Calculated properties

B2GP-PLYP-D3(BJ)//ωB97X-D3(BJ) gives gaseous BCl2(NHtBu) (name: (tert-butylamino)dichloroborane) (remark: not checked against measurements; the ion is at best metastable; a dipole-bound anion wouldn't show in this basis) an adiabatic electron affinity of -0.65 eV.

ωB97M-V//ωB97X-D3(BJ) gives gaseous H2NS (name: aminosulfanyl radical) (remark: not checked against measurements) an adiabatic electron affinity of 1.05 eV.